Calculated properties

AgSb2Se6 (space group #162), (0001) slab by r²SCAN+rVV10 => work function 5.57 eV
Hf2GeSi (space group Pmma), (001) surface by r²SCAN => work function 4.52 eV
BaPt5 (space group #191), (21-31) slab by r²SCAN => work function 4.26 eV
BaAu (space group #63), (150) slab by r²SCAN => work function 2.34 eV
CoCu2In3 (space group #65), (041) slab by r²SCAN => work function 4.32 eV
TiPt2Zn (space group #139), (213) slab by r²SCAN => work function 4.67 eV
Ta3Re4Al (space group I4/mmm), (314) surface by r²SCAN => work function 4.37 eV
BaCe2O4 (space group #63), (130) slab by r²SCAN => work function 2.04 eV
La5CSb3 (space group #193), (11-22) slab by r²SCAN => work function 2.67 eV
VW (space group Pm-3m), (211) surface by r²SCAN => work function 4.12 eV
GdAl (space group #57), (100) slab by r²SCAN => work function 3.18 eV
Mo2N3 (space group #63), (041) slab by PBEsol => work function 5.50 eV
Cu4S3 (space group P63/m), (0001) surface by r²SCAN => work function 5.34 eV
L10 MnGa, (201) slab by r²SCAN => work function 4.30 eV
LuPt5Si (space group #123), (111) slab by r²SCAN => work function 4.76 eV
CuIn2Sn2 (space group #100), (110) slab by r²SCAN => work function 4.17 eV
LaB2C (space group #166), (11-23) slab by r²SCAN => work function 2.66 eV
Sc2ON (space group I41/amd), (100) surface by PBEsol => work function 1.60 eV
Zr4NbSi4 (space group Pnma), (031) surface by r²SCAN => work function 3.96 eV
Ba2Ag2O5 (space group #84), (210) slab by r²SCAN => work function 3.58 eV
Ti3Al5 (space group #12), (11-1) slab by r²SCAN => work function 4.43 eV
Zr3Ti4Al13 (space group #123), (115) slab by r²SCAN => work function 4.43 eV
PtAlSi (space group #216), (110) slab by r²SCAN => work function 4.78 eV
Pt3Te8 (space group #148), (10-11) slab by RPBE => work function 4.53 eV